| Compound | Symmetry | Case | Method | Surface energy [J/m2] |
|---|---|---|---|---|
| orthorhombic Mn2Co3Al | Cmmm, orthorhombic | (001) surface | DFT-r2SCAN | 2.3 |
| Ni3Sn-type lanthanum trialuminide | P63/mmc, hexagonal | (10-11) surface | DFT-r2SCAN | 1.2 |